Calculated properties

According to finite-field PBEsol, those unreacted Si-H bonds that were held in place (9 per cell) around the step Si2H5* → SiH* + SiH4(g) (at two bonded surface atoms (Si-Si2H5 and Si-H)) on otherwise H-covered Si(110) (1.3 nm² cell) (remark: not checked against measurements; each bond is taken as a local mode) has a total IR int. of their str. modes (before step, out-of-plane E-field) of 50 km/mol.
At the finite-field PBEsol level, those unreacted O-H bonds that were held in place (2 per cell) around the step O-SiMe3* + Si2Cl6 → O-Si(SiCl3)Cl2* + SiMe3Cl (earlier: SiMe3(NMe2) binds at O-H and loses NMe2 as HNMe2; SiCl3 = trichlorosilyl) on α-cristobalite SiO2(101) with 4.9 single silanols per nm² (1.6 nm² cell) (remark: not checked against measurements; each bond is taken as a local mode) shows a total IR int. of their str. modes (before step, out-of-plane E-field) of 14 km/mol.
At the finite-field PBEsol level, those unreacted Ge-H bonds that were held in place (9 per cell) around the step AsH3(g) → AsH2* + H* (at two bonded surface atoms (bare Ge and bare Ge)) on otherwise H-terminated Ge(110) (cell covering 1.4 square nanometres) (remark: not checked against measurements; each bond is taken as a local mode) shows a total IR int. of their str. modes (before step, out-of-plane E-field) of 133 km/mol.